Within BEEF-vdW, the neutral calcium vacancy (site 2 of 3) in Mg2Ca6Sr [P4/mmm] (36-atom supercell, referenced to the pure elements) (remark: doubtful: it includes the strain energy of another functional's geometry) is found to have a formation energy of 1.05 eV.
A neutral native gallium interstitial in BiGaIn6 [P4/mmm] (32-atom supercell, referenced to the pure elements) was studied in DFT-LDA (remark: doubtful: it includes the strain energy of another functional's geometry), where its formation energy equals 0.06 eV.
Within r2SCAN meta-GGA, a neutral lanthanum-on-scandium antisite defect (site 2 of 2) in Sc6YLa [P-6m2] (24-atom supercell, referenced to the pure elements) is found to have a formation energy of 0.03 eV.
Within HSE06 hybrid DFT, a neutral Se vacancy (site 4 of 4) in TlCr5Se8 [C2/m] (28-atom cell, from the pure elements) (remark: doubtful: it includes the strain energy of another functional's geometry) is found to have a formation energy of 1.86 eV.
Within optB88-vdW, the neutral rhodium vacancy in AgRhMg3 [Cmcm] (30-atom supercell, referenced to the pure elements) (remark: doubtful: it includes the strain energy of another functional's geometry) is found to have a formation energy of 1.15 eV.
Within HSE06 hybrid DFT, the neutral tantalum vacancy (site 1 of 3) in Nb3Ta3AsP5 [Cm] (36-atom supercell, referenced to the pure elements) (remark: doubtful: it includes the strain energy of another functional's geometry) is found to have a formation energy of 4.76 eV.
Within DFT-LDA, the neutral germanium vacancy (site 2 of 7) in ordered Ge0.7Si0.3 [Cm] (silicon-rich, 30 atoms/cell) (remark: doubtful: it includes the strain energy of another functional's geometry) is found to have a formation energy of 2.93 eV.
Within DFT (PBEsol), a neutral selenium-on-tellurium antisite defect (next to 2 Mg and 2 Zn) in Zn3MgSeTe3 [Cm] (32-atom supercell, referenced to the pure elements) is found to have a formation energy of -0.69 eV.
Within HSE06 hybrid DFT, a neutral Zn-on-Ag antisite (site 2 of 4) in Ag9Zn2Al [P4/mmm] (24-atom cell, from the pure elements) (remark: doubtful: it includes the strain energy of another functional's geometry) is found to have a formation energy of 0.01 eV.
The neutral platinum vacancy (site 1 of 2) in braggite (Pt3PdS4) (32-atom supercell, referenced to the pure elements) was studied in DFT (PBEsol), where its formation energy equals 2.12 eV.
Within PET-OMat-S (machine-learned potential), a neutral titanium-on-vanadium antisite defect in FeV3Ti2 [R-3m] (24-atom supercell, referenced to the pure elements) is found to have a formation energy of 0.32 eV.
Within r2SCAN meta-GGA, a neutral Pt vacancy (site 5 of 5) in Pt7Cu5 [Pmm2] (36-atom cell, Cu-rich) is found to have a formation energy of 1.15 eV.
A neutral Ti vacancy (6-fold site) in HfTi2VO8 [Cm] (36-atom cell, from the pure elements) was studied in SOGGA11 (remark: doubtful: it includes the strain energy of another functional's geometry), where its formation energy equals 8.07 eV.
Within r2SCAN+D3(BJ), the neutral barium vacancy in Bi2Ba2Se5 [P-3m1] (36-atom supercell, referenced to the pure elements) is found to have a formation energy of 6.37 eV.
Within r2SCAN meta-GGA, a neutral Zn-on-Zr antisite in Zr3PtNi2Zn3 [P31m] (27-atom cell, from the pure elements) is found to have a formation energy of 1.65 eV.
Within PET-MAD-S 1.6+D3(BJ) (machine-learned potential), a neutral native selenium interstitial in Cd5PbSe6 [R3] (24-atom supercell, referenced to the pure elements) is found to have a formation energy of 0.90 eV.
The neutral copper vacancy in a sheet of CuSO4 (24-atom supercell, referenced to the pure elements) was studied in HSE06 hybrid DFT (remark: doubtful: it includes the strain energy of another functional's geometry), where its formation energy equals 3.90 eV.
The neutral arsenic vacancy in RhHfAs [Pnma] (24-atom supercell, referenced to the pure elements) was studied in DFT (PBEsol), where its formation energy equals 3.38 eV.
The neutral hydrogen interstitial in Zn4Sr2GeSi3 [P-4m2] (30-atom supercell, referenced to the pure elements) was studied in HSE06 hybrid DFT (remark: doubtful: it includes the strain energy of another functional's geometry), where its formation energy equals 0.56 eV.
Within r2SCAN meta-GGA, the neutral palladium vacancy (site 1 of 7) in Pd13Pt2 [P-1] (palladium-rich, 30 atoms/cell) is found to have a formation energy of 1.20 eV.
Within MACE-MPA-0 (machine-learned potential), the neutral platinum vacancy (next to 2 Pt, 8 Si and 4 W) in Pt2WTiSi4 [P4/mmm] (32-atom supercell, referenced to the pure elements) is found to have a formation energy of 1.08 eV.
Within SevenNet-l3i5 (machine-learned potential), the neutral oxygen interstitial in PtNbB [Cmcm] (30-atom supercell, referenced to the pure elements) is found to have a formation energy of 0.06 eV.
Within DFT (PBEsol), a neutral Ni-on-Al antisite in RuNiGaAl [Pmmm] (32-atom cell, from the pure elements) is found to have a formation energy of 1.51 eV.
A neutral In vacancy (site 4 of 4) in In4P3As [P3m1] (32-atom cell, from the pure elements) was studied in PET-MAD-S 1.6 (machine-learned potential), where its formation energy equals 4.33 eV.
The neutral germanium vacancy (6-fold site) in Nb10Ge7 [P-31m] (germanium-rich, 34 atoms/cell) was studied in SOGGA (remark: doubtful: it includes the strain energy of another functional's geometry), where its formation energy equals 2.06 eV.
The neutral lithium interstitial in Hg2CdTe3 [P3m1] (36-atom supercell, referenced to the pure elements) was studied in r2SCAN meta-GGA (remark: doubtful), where its formation energy equals -0.74 eV.
A neutral native silver interstitial in HfAgKF6 [P312] (27-atom supercell, referenced to the pure elements) was studied in HSE06 hybrid DFT (remark: doubtful: it includes the strain energy of another functional's geometry), where its formation energy equals 2.29 eV.
A neutral Mn vacancy in MnAu2Al [P4/mmm] (32-atom cell, from the pure elements) was studied in DFT (PBEsol) (remark: not the ground state), where its formation energy equals 0.06 eV.
The neutral niobium vacancy in ordered Ta0.5Nb0.5Co2 [P-6m2] (36-atom supercell, referenced to the pure elements) was studied in MACE-MPA-0 (machine-learned potential), where its formation energy equals 2.58 eV.
The neutral barium vacancy in SnGa3Au4Ba2 [P-4m2] (30-atom supercell, referenced to the pure elements) was studied in DFT (PBEsol), where its formation energy equals 3.38 eV.
A neutral Zn vacancy (site 1 of 2) in Mg3Cd3Zn2S8 [P-4] (32-atom cell, from the pure elements) was studied in mBEEF (remark: doubtful: it includes the strain energy of another functional's geometry), where its formation energy equals 4.75 eV.
A neutral Ag vacancy (site 2 of 3) in Pt2Ag3 [P2/m] (30-atom cell, Pt-rich) was studied in r2SCAN meta-GGA, where its formation energy equals 1.05 eV.